Simulation summary

We ran r2SCAN on rhombohedral PbPd2Lu2Li2Si (No. 160) and found that its V/N is 17.4 Å³/atom.
When Lu3O (P63/mcm) (+1.6% biaxial strain in the (10-10) plane) is calculated with HSE06, the calculated energy band gap is 0.00 eV.